At the CHGNet 0.3.0 (machine-learned potential) level, rhombohedral PtCoOSe in R3m shows a bulk modulus K of 100 GPa.
At the PET-OMat-S (machine-learned potential) level, monoclinic V2W3 in C2/m shows a bulk modulus K of 246 GPa.